## Ga4N3As (space group P3m1), Si substituting for As, 1 in 4
LDA results
density of states within about 0.4 eV of the Fermi level: 0.103 states/eV per atom

## AuMn (space group Pm3̄m)
r2SCAN results
density of states within about 0.4 eV of the Fermi level: 0.432 states/eV per atom
largest spin moment on one atom: 4.097 μB
measured: AuMn (distorted CsCl type, P4/mmm): ordered moment 3.5 μB (for Mn)

## TaMo₃S₈ (space group Pmm2), neutral Oᵢ defect, 24-atom supercell
r2SCAN results
density of states within about 0.4 eV of the Fermi level: 0.209 states/eV per atom

## W₃NbS₇Se (space group P3m1), Sb_S defect (site 5 of 7), 14.3% Sb doping
GFN1-xTB (tight binding) results
remark: doubtful: it relaxed to a cell whose proportions differ from the given one's by over 8%
density of states within about 0.4 eV of the Fermi level: 0.427 states/eV per atom

## In₃SbBi₂ (space group P3m1), Ge_In defect (next to 1 Bi and 3 Sb), 8.33% Ge doping
revPBE+D3 results
density of states within about 0.4 eV of the Fermi level: 0.147 states/eV per atom

## orthorhombic PtSi (space group Pnma)
WC results
density of states within about 0.4 eV of the Fermi level: 0.247 states/eV per atom

## ordered HfS₀.₅SeTe₀.₅ (space group P3m1)
LDA results
remark: doubtful
density of states within about 0.4 eV of the Fermi level: 0.165 states/eV per atom

## TaMoCo₃Ni₃ (space group Amm2)
PBEsol results
density of states within about 0.4 eV of the Fermi level: 0.788 states/eV per atom